Crystal & System & Functional & Isotropic ¹⁷O hyperfine constant A$_{iso}$ [MHz] & Anisotropic part b of the ¹⁷O hyperfine interaction (A∥ = a$_{iso}$ + 2b) [MHz] & ¹⁷O quadrupolar coupling constant C$_{Q}$ [MHz] & Atomic spin population (Voronoi partitioning) [electrons] \\
\hline
hafnon (hafnium silicate) & manganese-for-hafnium substitution, charge -1, spin 2, about C2v symmetry, nucleus: O with 1 Si at 1.60 Å and 1 Hf at 2.01 Å, 2.58 Å from the atom with the most spin, mean of 2 alike & PBEsol on HSE06 geometries & -3.82 & -1.58 & -3.03 & 0.031 \\